* low-density amorphous InGaZnO4 (4.75 g/cm³), O atom (neighbours Ga at 1.81 Å (which has 4 O), Ga at 1.86 Å (4 O), In at 2.08 Å (5 O)), defect-free, melt-quenched sample 4: r²SCAN (remark: not checked against measurements; a learned potential made the glass) initial-state ΔBE(O 1s) vs. the O mean in the defect-free film 0.33 eV